Relaxed structures from a DFT study of the etch step (*O)SiF3 + NF3(g) → *ONF2 + SiF4(g) (NF3 breaking the last Si-O back bond; once the site has reacted with 2 HF) on amorphous SiO2 with 4.1 F per nm²

They can include metastable forms, forms that only their symmetry keeps from distorting, and reference structures, such as a clean host or a free molecule. Many lattices were held, and may come from another functional. Learned potentials proposed many of the starting structures, and made any amorphous part.

A slab (11 F, 8 H, 1 N, 54 O and 29 Si atoms), relaxed in r2SCAN+rVV10 with the first 34 atoms held:
103
Lattice="12.0481 0 0 -0.1842 12.0409 0 0 0 25" pbc="T T F"
H 6.495 8.504 6
H 1.397 2.37 6.221
H 5.891 4.253 6.189
H 11.44 11.547 6.235
O 0.269 11.591 6.618
O 0.771 2.226 6.933
O 8.161 3.645 7.092
H 10.633 4.226 7.212
Si 6.606 3.958 7.436
Si 6.571 8.685 7.449
Si 0.771 0.764 7.654
O 7.192 10.182 7.744
H 2.94 4.14 7.884
Si 9.444 3.98 8.027
O 5.941 2.668 8.148
O 7.549 7.546 8.092
O 5.076 8.57 8.086
O 2.237 0.405 8.21
O 6.488 5.182 8.481
O 9.145 0.083 8.704
O 11.695 0.874 8.784
O 9.067 5.368 8.81
O 3.884 10.753 8.875
O 9.703 2.679 8.951
Si 7.654 6.183 8.968
Si 7.948 10.878 9.001
Si 3.326 0.06 9.347
Si 10.2 1.178 9.301
Si 4.285 9.267 9.312
O 8.806 9.659 9.647
O 2.968 8.441 9.835
O 6.863 11.426 10.101
O 5.329 9.28 10.562
O 2.308 11.819 10.685
Si 2.937 4.273 9.352
O 2.976 5.87 9.503
Si 5.336 2.518 9.638
O 4.485 1.145 9.657
O 4.303 3.696 10.008
O 1.696 3.592 10.177
O 7.347 6.485 10.523
O 6.59 2.674 10.647
Si 2.871 7.026 10.598
O 10.255 1.042 10.905
Si 9.281 9.534 11.196
O 1.46 6.798 11.364
O 10.838 9.885 11.369
O 4.17 7.048 11.579
Si 1.264 3.258 11.72
Si 7.159 11.544 11.71
O 11.701 3.079 11.793
O 9.01 8.057 11.772
O 9.033 3.149 11.885
Si 4.997 8.415 11.931
Si 10.362 2.201 12.039
Si 7.519 2.559 11.964
Si 7.696 7.133 11.954
Si 2.047 0.284 12.144
O 8.411 10.592 12.052
O 7.737 0.985 12.178
O 2.015 1.905 12.224
O 0.351 11.799 12.309
O 6.439 7.992 12.526
O 1.687 4.524 12.665
Si 11.661 10.41 12.652
Si 1.236 6.079 12.804
O 5.98 11.153 12.753
O 4.035 9.255 12.914
O 8.052 5.982 13.02
O 0.645 9.232 13.041
O 6.771 3.259 13.209
O 2.776 11.606 13.267
O 11.75 6.132 13.366
O 10.394 1.477 13.479
F 4.476 2.118 13.686
F 4.648 4.643 13.681
O 2.038 7.055 13.846
O 10.677 10.828 13.877
Si 3.439 10.314 13.989
Si 5.414 3.324 14.053
Si 1.308 8.451 14.308
Si 6.073 11.284 14.389
Si 10.623 0.266 14.513
Si 8.541 5.775 14.529
F 9.07 4.3 14.691
O 6.651 0.702 14.927
Si 11.333 6.604 14.876
O 9.733 6.785 14.936
O 2.377 9.493 14.919
F 7.159 10.236 14.896
O 4.627 10.845 14.939
H 7.59 0.839 15.146
O 0.072 7.976 15.263
F 11.9 0.638 15.36
O 9.313 0.17 15.468
F 7.332 5.982 15.502
F 5.697 3.365 15.587
H 8.867 11.317 15.721
F 11.753 5.481 15.898
N 8.443 2.584 16.911
F 9.816 2.651 17.069
F 8.045 3.803 17.423
F 8.083 1.722 17.932

A slab (11 F, 8 H, 1 N, 54 O and 29 Si atoms), relaxed in r2SCAN+rVV10 with the first 34 atoms held:
103
Lattice="12.0481 0 0 -0.1842 12.0409 0 0 0 25" pbc="T T F"
H 6.495 8.504 6
H 1.397 2.37 6.221
H 5.891 4.253 6.189
H 11.44 11.547 6.235
O 0.269 11.591 6.618
O 0.771 2.226 6.933
O 8.161 3.645 7.092
H 10.633 4.226 7.212
Si 6.606 3.958 7.436
Si 6.571 8.685 7.449
Si 0.771 0.764 7.654
O 7.192 10.182 7.744
H 2.94 4.14 7.884
Si 9.444 3.98 8.027
O 5.941 2.668 8.148
O 7.549 7.546 8.092
O 5.076 8.57 8.086
O 2.237 0.405 8.21
O 6.488 5.182 8.481
O 9.145 0.083 8.704
O 11.695 0.874 8.784
O 9.067 5.368 8.81
O 3.884 10.753 8.875
O 9.703 2.679 8.951
Si 7.654 6.183 8.968
Si 7.948 10.878 9.001
Si 3.326 0.06 9.347
Si 10.2 1.178 9.301
Si 4.285 9.267 9.312
O 8.806 9.659 9.647
O 2.968 8.441 9.835
O 6.863 11.426 10.101
O 5.329 9.28 10.562
O 2.308 11.819 10.685
Si 2.939 4.274 9.352
O 2.973 5.87 9.501
Si 5.336 2.519 9.638
O 4.483 1.147 9.656
O 4.306 3.699 10.007
O 1.7 3.59 10.176
O 7.348 6.483 10.523
O 6.59 2.672 10.647
Si 2.87 7.026 10.597
O 10.258 1.045 10.905
Si 9.275 9.533 11.199
O 1.459 6.8 11.364
O 10.829 9.893 11.384
O 4.169 7.047 11.579
Si 1.27 3.258 11.72
Si 7.155 11.544 11.708
O 11.705 3.084 11.789
O 9.01 8.053 11.772
O 9.031 3.153 11.877
Si 4.998 8.413 11.93
Si 10.364 2.21 12.034
Si 7.52 2.556 11.963
Si 7.698 7.128 11.956
Si 2.047 0.282 12.145
O 8.4 10.585 12.054
O 7.743 0.983 12.174
O 2.02 1.906 12.227
O 0.349 11.805 12.313
O 6.439 7.986 12.525
O 1.693 4.527 12.663
Si 11.648 10.423 12.667
O 5.966 11.158 12.74
Si 1.239 6.081 12.803
O 4.037 9.251 12.918
O 8.054 5.974 13.02
O 0.63 9.243 13.058
O 6.769 3.25 13.211
O 2.774 11.601 13.268
O 11.753 6.129 13.367
O 10.396 1.493 13.477
F 4.512 2.056 13.75
F 4.635 4.583 13.765
O 2.037 7.063 13.844
O 10.665 10.856 13.891
Si 3.444 10.314 13.991
Si 5.44 3.276 14.098
Si 1.305 8.455 14.313
Si 6.093 11.246 14.378
Si 10.658 0.303 14.521
Si 8.56 5.735 14.518
F 9.116 4.268 14.65
F 7.153 10.156 14.83
O 6.728 0.645 14.925
Si 11.338 6.596 14.879
O 9.736 6.759 14.94
O 2.38 9.493 14.923
O 4.636 10.847 14.938
H 7.678 0.744 15.13
F 11.984 0.642 15.311
O 0.072 7.971 15.269
O 9.384 0.302 15.53
F 7.355 5.892 15.508
F 5.77 3.303 15.623
F 11.771 5.479 15.901
H 9.093 11.598 16.133
N 6.552 11.14 17.585
F 7.915 10.816 17.762
F 6.68 0.344 18.157
F 5.962 10.353 18.54

A slab (11 F, 8 H, 1 N, 54 O and 29 Si atoms), relaxed in r2SCAN+rVV10 with the first 34 atoms held:
103
Lattice="12.0481 0 0 -0.1842 12.0409 0 0 0 25" pbc="T T F"
H 6.495 8.504 6
H 1.397 2.37 6.221
H 5.891 4.253 6.189
H 11.44 11.547 6.235
O 0.269 11.591 6.618
O 0.771 2.226 6.933
O 8.161 3.645 7.092
H 10.633 4.226 7.212
Si 6.606 3.958 7.436
Si 6.571 8.685 7.449
Si 0.771 0.764 7.654
O 7.192 10.182 7.744
H 2.94 4.14 7.884
Si 9.444 3.98 8.027
O 5.941 2.668 8.148
O 7.549 7.546 8.092
O 5.076 8.57 8.086
O 2.237 0.405 8.21
O 6.488 5.182 8.481
O 9.145 0.083 8.704
O 11.695 0.874 8.784
O 9.067 5.368 8.81
O 3.884 10.753 8.875
O 9.703 2.679 8.951
Si 7.654 6.183 8.968
Si 7.948 10.878 9.001
Si 3.326 0.06 9.347
Si 10.2 1.178 9.301
Si 4.285 9.267 9.312
O 8.806 9.659 9.647
O 2.968 8.441 9.835
O 6.863 11.426 10.101
O 5.329 9.28 10.562
O 2.308 11.819 10.685
Si 2.943 4.274 9.351
O 2.971 5.87 9.503
Si 5.338 2.519 9.638
O 4.482 1.148 9.658
O 4.31 3.701 10.007
O 1.705 3.587 10.176
O 7.351 6.476 10.525
O 6.594 2.673 10.644
Si 2.867 7.027 10.597
O 10.256 1.044 10.905
Si 9.273 9.533 11.2
O 1.452 6.804 11.36
O 10.825 9.896 11.392
O 4.165 7.046 11.58
Si 1.272 3.259 11.718
Si 7.151 11.539 11.711
O 11.707 3.085 11.778
O 9.008 8.052 11.771
O 9.033 3.151 11.886
Si 4.996 8.413 11.93
Si 10.369 2.21 12.032
Si 7.522 2.551 11.961
Si 7.697 7.125 11.957
Si 2.048 0.282 12.146
O 8.4 10.585 12.055
O 7.736 0.979 12.174
O 2.024 1.908 12.231
O 0.348 11.809 12.312
O 6.435 7.978 12.521
O 1.685 4.531 12.661
Si 11.636 10.436 12.676
O 5.97 11.14 12.744
Si 1.231 6.085 12.8
O 4.034 9.249 12.919
O 8.054 5.976 13.028
O 0.606 9.25 13.08
O 6.763 3.245 13.206
O 2.769 11.598 13.269
O 11.747 6.13 13.369
O 10.417 1.501 13.477
F 4.54 4.471 13.686
F 4.578 1.937 13.766
O 2.031 7.067 13.839
O 10.654 10.889 13.895
Si 3.443 10.313 13.994
Si 5.419 3.229 14.066
Si 1.299 8.455 14.321
Si 6.119 11.149 14.386
Si 10.718 0.331 14.54
Si 8.532 5.768 14.54
F 9.036 4.286 14.728
F 7.083 9.96 14.783
Si 11.334 6.592 14.883
O 9.734 6.763 14.95
O 2.378 9.492 14.925
O 4.635 10.845 14.939
O 6.866 0.486 14.982
H 7.815 0.497 15.222
F 0.029 0.684 15.269
O 0.078 7.956 15.285
F 7.32 5.987 15.51
O 9.529 0.297 15.648
F 5.731 3.32 15.596
F 11.754 5.458 15.895
H 9.682 0.754 16.483
N 7.951 2.566 17.201
F 7.964 3.878 17.59
F 6.928 2.051 17.945
F 9.082 2.06 17.905

A slab (11 F, 8 H, 1 N, 54 O and 29 Si atoms), relaxed in r2SCAN+rVV10 with the first 34 atoms held:
103
Lattice="12.0481 0 0 -0.1842 12.0409 0 0 0 25" pbc="T T F"
H 6.495 8.504 6
H 1.397 2.37 6.221
H 5.891 4.253 6.189
H 11.44 11.547 6.235
O 0.269 11.591 6.618
O 0.771 2.226 6.933
O 8.161 3.645 7.092
H 10.633 4.226 7.212
Si 6.606 3.958 7.436
Si 6.571 8.685 7.449
Si 0.771 0.764 7.654
O 7.192 10.182 7.744
H 2.94 4.14 7.884
Si 9.444 3.98 8.027
O 5.941 2.668 8.148
O 7.549 7.546 8.092
O 5.076 8.57 8.086
O 2.237 0.405 8.21
O 6.488 5.182 8.481
O 9.145 0.083 8.704
O 11.695 0.874 8.784
O 9.067 5.368 8.81
O 3.884 10.753 8.875
O 9.703 2.679 8.951
Si 7.654 6.183 8.968
Si 7.948 10.878 9.001
Si 3.326 0.06 9.347
Si 10.2 1.178 9.301
Si 4.285 9.267 9.312
O 8.806 9.659 9.647
O 2.968 8.441 9.835
O 6.863 11.426 10.101
O 5.329 9.28 10.562
O 2.308 11.819 10.685
Si 2.937 4.273 9.353
O 2.974 5.869 9.503
Si 5.336 2.519 9.638
O 4.484 1.145 9.657
O 4.303 3.696 10.008
O 1.696 3.591 10.177
O 7.347 6.486 10.522
O 6.591 2.674 10.646
Si 2.871 7.026 10.598
O 10.254 1.041 10.905
Si 9.281 9.535 11.195
O 1.46 6.798 11.366
O 10.838 9.885 11.368
O 4.17 7.048 11.579
Si 1.265 3.256 11.721
Si 7.159 11.545 11.71
O 11.701 3.076 11.795
O 9.01 8.058 11.773
O 9.033 3.148 11.886
Si 4.998 8.415 11.931
Si 10.362 2.199 12.041
Si 7.518 2.559 11.965
Si 7.697 7.133 11.953
Si 2.048 0.283 12.145
O 8.412 10.593 12.052
O 7.734 0.985 12.179
O 2.016 1.905 12.225
O 0.351 11.799 12.31
O 6.44 7.991 12.526
O 1.688 4.524 12.665
Si 11.662 10.409 12.651
Si 1.237 6.078 12.805
O 5.98 11.152 12.754
O 4.036 9.254 12.915
O 8.054 5.979 13.016
O 0.647 9.231 13.039
O 6.768 3.261 13.207
O 2.776 11.605 13.266
O 11.75 6.13 13.367
O 10.392 1.473 13.479
F 4.472 2.128 13.702
F 4.651 4.652 13.684
O 2.038 7.055 13.847
O 10.678 10.824 13.877
Si 3.44 10.313 13.989
Si 5.416 3.332 14.057
Si 1.308 8.451 14.308
Si 6.072 11.284 14.389
Si 10.622 0.262 14.513
Si 8.546 5.768 14.523
F 9.083 4.296 14.678
O 6.651 0.703 14.927
Si 11.333 6.604 14.877
O 9.732 6.783 14.934
O 2.377 9.492 14.919
F 7.159 10.238 14.898
O 4.627 10.846 14.94
H 7.59 0.837 15.149
O 0.071 7.977 15.262
F 11.899 0.634 15.36
O 9.313 0.164 15.468
F 7.335 5.965 15.497
F 5.708 3.377 15.59
H 8.865 11.311 15.718
F 11.753 5.484 15.901
N 8.513 2.591 16.9
F 9.891 2.658 17.009
F 8.134 3.811 17.425
F 8.191 1.729 17.935

A slab (7 F, 8 H, 1 N, 54 O and 28 Si atoms), relaxed in r2SCAN+rVV10 with the first 34 atoms held:
98
Lattice="12.0481 0 0 -0.1842 12.0409 0 0 0 25" pbc="T T F"
H 6.495 8.504 6
H 1.397 2.37 6.221
H 5.891 4.253 6.189
H 11.44 11.547 6.235
O 0.269 11.591 6.618
O 0.771 2.226 6.933
O 8.161 3.645 7.092
H 10.633 4.226 7.212
Si 6.606 3.958 7.436
Si 6.571 8.685 7.449
Si 0.771 0.764 7.654
O 7.192 10.182 7.744
H 2.94 4.14 7.884
Si 9.444 3.98 8.027
O 5.941 2.668 8.148
O 7.549 7.546 8.092
O 5.076 8.57 8.086
O 2.237 0.405 8.21
O 6.488 5.182 8.481
O 9.145 0.083 8.704
O 11.695 0.874 8.784
O 9.067 5.368 8.81
O 3.884 10.753 8.875
O 9.703 2.679 8.951
Si 7.654 6.183 8.968
Si 7.948 10.878 9.001
Si 3.326 0.06 9.347
Si 10.2 1.178 9.301
Si 4.285 9.267 9.312
O 8.806 9.659 9.647
O 2.968 8.441 9.835
O 6.863 11.426 10.101
O 5.329 9.28 10.562
O 2.308 11.819 10.685
Si 2.934 4.272 9.353
O 2.959 5.869 9.497
Si 5.329 2.524 9.63
O 4.486 1.148 9.662
O 4.308 3.707 10.004
O 1.706 3.575 10.184
O 7.357 6.482 10.525
O 6.615 2.7 10.605
Si 2.861 7.025 10.594
O 10.236 1.04 10.905
Si 9.289 9.541 11.198
O 1.451 6.798 11.36
O 10.841 9.897 11.38
O 4.166 7.036 11.57
Si 1.289 3.245 11.734
Si 7.152 11.526 11.711
O 11.726 3.043 11.806
O 9.004 8.067 11.778
Si 7.544 2.546 11.9
O 9.046 3.13 11.912
Si 4.993 8.404 11.924
Si 7.701 7.129 11.96
O 8.429 10.614 12.045
Si 10.386 2.17 12.067
Si 2.063 0.278 12.155
O 7.653 0.985 12.19
O 2.063 1.904 12.243
O 0.366 11.803 12.311
O 6.431 7.977 12.52
O 1.698 4.528 12.662
Si 11.649 10.43 12.677
Si 1.23 6.08 12.802
O 5.997 11.089 12.762
O 4.027 9.237 12.909
O 8.054 5.976 13.024
O 0.633 9.243 13.052
N 5.423 3.126 13.166
O 6.762 3.321 13.178
O 2.812 11.608 13.27
O 11.745 6.12 13.361
O 10.39 1.446 13.491
F 4.912 4.38 13.477
O 2.031 7.061 13.838
O 10.672 10.858 13.894
Si 3.442 10.295 13.993
Si 1.292 8.45 14.312
F 5.184 2.444 14.432
Si 6.143 11.051 14.397
Si 8.537 5.727 14.531
Si 10.729 0.295 14.59
F 9.063 4.248 14.653
F 7.115 9.885 14.797
Si 11.332 6.58 14.88
O 9.732 6.728 14.95
O 2.371 9.487 14.92
O 4.652 10.788 14.944
O 7.001 0.33 15.044
H 6.518 1.167 14.994
F 0.107 0.637 15.18
O 0.062 7.958 15.262
F 7.338 5.907 15.52
H 8.731 0.33 15.61
O 9.684 0.296 15.791
F 11.784 5.461 15.889

A slab (7 F, 8 H, 1 N, 54 O and 28 Si atoms), relaxed in r2SCAN+rVV10 with the first 34 atoms held:
98
Lattice="12.0481 0 0 -0.1842 12.0409 0 0 0 25" pbc="T T F"
H 6.495 8.504 6
H 1.397 2.37 6.221
H 5.891 4.253 6.189
H 11.44 11.547 6.235
O 0.269 11.591 6.618
O 0.771 2.226 6.933
O 8.161 3.645 7.092
H 10.633 4.226 7.212
Si 6.606 3.958 7.436
Si 6.571 8.685 7.449
Si 0.771 0.764 7.654
O 7.192 10.182 7.744
H 2.94 4.14 7.884
Si 9.444 3.98 8.027
O 5.941 2.668 8.148
O 7.549 7.546 8.092
O 5.076 8.57 8.086
O 2.237 0.405 8.21
O 6.488 5.182 8.481
O 9.145 0.083 8.704
O 11.695 0.874 8.784
O 9.067 5.368 8.81
O 3.884 10.753 8.875
O 9.703 2.679 8.951
Si 7.654 6.183 8.968
Si 7.948 10.878 9.001
Si 3.326 0.06 9.347
Si 10.2 1.178 9.301
Si 4.285 9.267 9.312
O 8.806 9.659 9.647
O 2.968 8.441 9.835
O 6.863 11.426 10.101
O 5.329 9.28 10.562
O 2.308 11.819 10.685
Si 2.938 4.273 9.351
O 2.965 5.87 9.497
Si 5.331 2.52 9.633
O 4.485 1.145 9.66
O 4.308 3.702 9.994
O 1.708 3.58 10.184
O 7.358 6.486 10.525
O 6.602 2.68 10.625
Si 2.869 7.024 10.596
O 10.253 1.042 10.906
Si 9.284 9.54 11.196
O 1.461 6.794 11.366
O 10.84 9.899 11.369
O 4.172 7.042 11.571
Si 1.292 3.25 11.732
Si 7.152 11.538 11.712
O 11.727 3.057 11.804
O 9.01 8.066 11.778
Si 7.538 2.554 11.924
O 9.048 3.141 11.901
Si 4.999 8.408 11.927
Si 10.383 2.191 12.049
Si 7.703 7.131 11.96
O 8.42 10.606 12.049
Si 2.066 0.279 12.153
O 7.708 0.988 12.184
O 2.055 1.903 12.243
O 0.369 11.8 12.329
O 6.44 7.987 12.525
O 1.706 4.523 12.668
Si 11.664 10.413 12.657
F 5.027 4.577 12.809
Si 1.242 6.074 12.805
O 5.984 11.131 12.758
O 4.027 9.24 12.908
O 8.068 5.985 13.025
O 0.641 9.226 13.037
N 5.434 3.262 13.185
O 6.805 3.357 13.189
O 2.808 11.608 13.269
O 11.756 6.115 13.367
O 10.403 1.466 13.483
O 2.039 7.054 13.846
O 10.679 10.826 13.883
Si 3.446 10.298 13.99
Si 1.301 8.446 14.306
Si 6.081 11.258 14.398
Si 10.624 0.261 14.527
F 5.125 3.28 14.534
Si 8.551 5.72 14.526
F 9.106 4.252 14.645
O 6.627 0.676 14.94
Si 11.339 6.583 14.88
O 2.368 9.491 14.915
F 7.18 10.217 14.891
O 4.64 10.8 14.946
O 9.739 6.734 14.951
H 7.562 0.85 15.139
O 0.064 7.967 15.256
F 11.904 0.629 15.372
O 9.315 0.188 15.479
F 7.358 5.89 15.524
H 8.855 11.343 15.744
F 11.79 5.474 15.902

A slab (7 F, 8 H, 1 N, 54 O and 28 Si atoms), relaxed in r2SCAN+rVV10 with the first 34 atoms held:
98
Lattice="12.0481 0 0 -0.1842 12.0409 0 0 0 25" pbc="T T F"
H 6.495 8.504 6
H 1.397 2.37 6.221
H 5.891 4.253 6.189
H 11.44 11.547 6.235
O 0.269 11.591 6.618
O 0.771 2.226 6.933
O 8.161 3.645 7.092
H 10.633 4.226 7.212
Si 6.606 3.958 7.436
Si 6.571 8.685 7.449
Si 0.771 0.764 7.654
O 7.192 10.182 7.744
H 2.94 4.14 7.884
Si 9.444 3.98 8.027
O 5.941 2.668 8.148
O 7.549 7.546 8.092
O 5.076 8.57 8.086
O 2.237 0.405 8.21
O 6.488 5.182 8.481
O 9.145 0.083 8.704
O 11.695 0.874 8.784
O 9.067 5.368 8.81
O 3.884 10.753 8.875
O 9.703 2.679 8.951
Si 7.654 6.183 8.968
Si 7.948 10.878 9.001
Si 3.326 0.06 9.347
Si 10.2 1.178 9.301
Si 4.285 9.267 9.312
O 8.806 9.659 9.647
O 2.968 8.441 9.835
O 6.863 11.426 10.101
O 5.329 9.28 10.562
O 2.308 11.819 10.685
Si 2.935 4.27 9.352
O 2.957 5.868 9.493
Si 5.331 2.524 9.632
O 4.487 1.147 9.662
O 4.309 3.707 10.004
O 1.706 3.573 10.181
O 7.361 6.478 10.527
O 6.627 2.703 10.595
Si 2.858 7.023 10.59
O 10.23 1.036 10.906
Si 9.291 9.545 11.197
O 1.447 6.797 11.354
O 10.846 9.883 11.381
O 4.163 7.031 11.565
Si 1.284 3.243 11.73
Si 7.149 11.523 11.714
O 11.718 3.049 11.798
O 8.992 8.078 11.785
Si 7.538 2.543 11.898
O 9.042 3.127 11.898
Si 4.985 8.402 11.921
Si 7.693 7.133 11.96
O 8.449 10.64 12.038
Si 10.384 2.172 12.061
Si 2.057 0.272 12.155
O 7.612 0.987 12.221
O 2.042 1.897 12.24
O 0.363 11.791 12.305
O 6.42 7.973 12.518
O 1.696 4.526 12.658
Si 11.647 10.422 12.68
Si 1.225 6.078 12.795
O 6.011 11.036 12.759
O 4.009 9.231 12.901
O 8.048 5.989 13.037
F 4.829 2.231 13.093
O 6.748 3.359 13.147
O 0.623 9.232 13.066
O 2.799 11.599 13.275
O 11.74 6.121 13.353
O 10.384 1.454 13.489
O 2.032 7.052 13.833
N 5.946 2.654 13.948
O 10.669 10.862 13.893
Si 3.433 10.288 13.991
Si 1.293 8.438 14.318
Si 6.154 10.969 14.394
Si 10.741 0.302 14.585
Si 8.442 5.866 14.589
F 5.335 3.628 14.716
F 7.067 9.754 14.792
H 6.676 1.089 14.859
F 8.763 4.357 14.898
Si 11.325 6.572 14.873
O 9.732 6.762 14.947
O 2.37 9.476 14.924
O 4.652 10.767 14.938
O 7.059 0.216 15.051
F 0.128 0.65 15.152
O 0.074 7.933 15.276
F 7.245 6.313 15.492
H 8.763 0.255 15.633
O 9.718 0.313 15.805
F 11.748 5.427 15.867

A slab (7 F, 8 H, 1 N, 54 O and 28 Si atoms), relaxed in r2SCAN+rVV10 with the first 34 atoms held:
98
Lattice="12.0481 0 0 -0.1842 12.0409 0 0 0 25" pbc="T T F"
H 6.495 8.504 6
H 1.397 2.37 6.221
H 5.891 4.253 6.189
H 11.44 11.547 6.236
O 0.269 11.59 6.618
O 0.771 2.226 6.933
O 8.161 3.645 7.092
H 10.634 4.226 7.212
Si 6.606 3.958 7.436
Si 6.571 8.685 7.449
Si 0.771 0.764 7.654
O 7.192 10.182 7.744
H 2.94 4.14 7.884
Si 9.444 3.98 8.027
O 5.941 2.668 8.148
O 7.549 7.546 8.092
O 5.076 8.57 8.086
O 2.237 0.405 8.21
O 6.488 5.182 8.481
O 9.145 0.083 8.704
O 11.695 0.874 8.784
O 9.067 5.368 8.81
O 3.884 10.753 8.875
O 9.703 2.679 8.951
Si 7.654 6.183 8.968
Si 7.948 10.878 9
Si 3.326 0.06 9.346
Si 10.2 1.178 9.301
Si 4.285 9.267 9.312
O 8.806 9.659 9.647
O 2.968 8.441 9.835
O 6.863 11.426 10.101
O 5.329 9.28 10.562
O 2.308 11.819 10.685
Si 2.936 4.273 9.351
O 2.966 5.87 9.498
Si 5.331 2.52 9.633
O 4.486 1.144 9.661
O 4.305 3.7 9.995
O 1.705 3.582 10.185
O 7.359 6.486 10.525
O 6.603 2.683 10.623
Si 2.871 7.024 10.596
O 10.251 1.044 10.906
Si 9.286 9.541 11.196
O 1.462 6.795 11.366
O 10.844 9.897 11.367
O 4.173 7.043 11.572
Si 1.289 3.25 11.733
Si 7.154 11.538 11.712
O 11.725 3.054 11.809
O 9.011 8.068 11.778
Si 7.534 2.555 11.925
O 9.045 3.142 11.911
Si 5 8.409 11.928
Si 7.704 7.131 11.959
O 8.426 10.611 12.047
Si 10.38 2.189 12.052
Si 2.066 0.28 12.153
O 7.703 0.989 12.183
O 2.053 1.904 12.244
O 0.368 11.8 12.328
O 6.441 7.986 12.525
O 1.699 4.523 12.671
Si 11.667 10.411 12.656
F 5 4.554 12.822
Si 1.24 6.076 12.805
O 5.989 11.124 12.759
O 4.028 9.241 12.909
O 8.07 5.985 13.024
O 0.647 9.227 13.035
N 5.426 3.241 13.183
O 6.794 3.355 13.188
O 2.808 11.609 13.27
O 11.752 6.124 13.362
O 10.397 1.462 13.486
O 2.039 7.053 13.847
O 10.682 10.821 13.883
Si 3.449 10.3 13.991
Si 1.305 8.447 14.306
Si 6.093 11.242 14.4
Si 10.646 0.259 14.526
F 5.115 3.238 14.533
Si 8.528 5.756 14.54
F 9.042 4.279 14.712
O 6.659 0.654 14.946
Si 11.334 6.592 14.874
O 9.735 6.754 14.948
O 2.372 9.492 14.916
F 7.178 10.187 14.886
O 4.644 10.804 14.945
H 7.596 0.814 15.146
F 11.951 0.622 15.337
O 0.067 7.971 15.256
O 9.356 0.202 15.507
F 7.329 5.992 15.517
F 11.778 5.477 15.894
H 8.95 11.376 15.864

A slab (11 F, 8 H, 1 N, 54 O and 29 Si atoms), relaxed in r2SCAN+rVV10 with the first 34 atoms held:
103
Lattice="12.0481 0 0 -0.1842 12.0409 0 0 0 25" pbc="T T F"
H 6.495 8.504 6
H 1.397 2.37 6.221
H 5.891 4.253 6.189
H 11.44 11.547 6.235
O 0.269 11.591 6.618
O 0.771 2.226 6.933
O 8.161 3.645 7.092
H 10.633 4.226 7.212
Si 6.606 3.958 7.436
Si 6.571 8.685 7.449
Si 0.771 0.764 7.654
O 7.192 10.182 7.744
H 2.94 4.14 7.884
Si 9.444 3.98 8.027
O 5.941 2.668 8.148
O 7.549 7.546 8.092
O 5.076 8.57 8.086
O 2.237 0.405 8.21
O 6.488 5.182 8.481
O 9.145 0.083 8.704
O 11.695 0.874 8.784
O 9.067 5.368 8.81
O 3.884 10.753 8.875
O 9.703 2.679 8.951
Si 7.654 6.183 8.968
Si 7.948 10.878 9.001
Si 3.326 0.06 9.347
Si 10.2 1.178 9.301
Si 4.285 9.267 9.312
O 8.806 9.659 9.647
O 2.968 8.441 9.835
O 6.863 11.426 10.101
O 5.329 9.28 10.562
O 2.308 11.819 10.685
Si 2.936 4.271 9.35
O 2.96 5.868 9.501
Si 5.334 2.522 9.636
O 4.483 1.149 9.658
O 4.307 3.706 10.008
O 1.702 3.573 10.167
O 7.35 6.481 10.525
O 6.593 2.688 10.639
Si 2.861 7.026 10.594
O 10.258 1.033 10.903
Si 9.274 9.538 11.2
O 1.45 6.804 11.363
O 10.827 9.886 11.388
O 4.162 7.04 11.575
Si 1.266 3.25 11.711
Si 7.156 11.553 11.709
O 9.055 3.143 11.847
O 11.704 3.089 11.776
O 9.001 8.062 11.779
Si 7.543 2.572 11.937
Si 4.995 8.404 11.925
Si 10.38 2.192 12.039
Si 7.699 7.126 11.958
O 8.403 10.6 12.05
Si 2.037 0.27 12.147
O 7.705 0.998 12.187
O 1.99 1.891 12.227
O 0.351 11.778 12.311
O 6.43 7.97 12.526
O 1.713 4.523 12.642
Si 11.623 10.42 12.688
Si 1.241 6.073 12.8
O 5.98 11.152 12.756
O 4.039 9.246 12.916
O 8.066 5.971 13.016
O 0.595 9.227 13.083
F 4.457 2.339 13.172
O 6.825 3.326 13.183
O 2.784 11.602 13.268
O 11.76 6.1 13.375
O 10.411 1.477 13.472
F 4.773 4.811 13.8
O 2.036 7.056 13.84
Si 5.394 3.383 13.879
O 10.635 10.867 13.889
Si 3.425 10.297 13.987
Si 1.286 8.437 14.323
Si 6.096 11.129 14.387
F 9.263 4.205 14.505
Si 8.617 5.64 14.48
Si 10.67 0.308 14.568
F 7.119 10.005 14.788
Si 11.35 6.551 14.895
O 2.367 9.479 14.92
O 4.622 10.816 14.947
O 6.867 0.46 15.023
O 9.745 6.688 14.966
F 0.021 0.616 15.242
O 0.075 7.927 15.291
F 2.559 1.952 15.372
N 1.634 2.989 15.438
F 5.507 2.956 15.39
H 8.63 0.43 15.518
H 6.282 1.077 15.478
F 2.482 4.093 15.533
F 7.412 5.63 15.486
O 9.572 0.318 15.723
F 11.805 5.423 15.898
F 1.177 2.877 16.722
